According to PET-OMat-S+D3(BJ) (machine-learned potential), C$_{8}$H$_{12}$S$_{4}$ (No. 2) (at 4.5 GPa) has an atomic volume of 8.4 A^3/atom.
At the PET-MAD-S 1.6 (machine-learned potential) level, CoNi$_{5}$S$_{8}$ (No. 216) (+2.4% uniaxial strain along [110]) shows an atomic volume of 14.7 A^3/atom.